Simulation summary

With DFT-r2SCAN, we obtain for tetragonal Sc$_2$RhGa (P4/mmm) a shear modulus of 42.7 GPa, a Young's modulus of 113 GPa, a Poisson ratio of 0.33, a density of 6.17 g/cm³, a hydrostatic bulk modulus of 110 GPa and a universal anisotropy index of 1.2.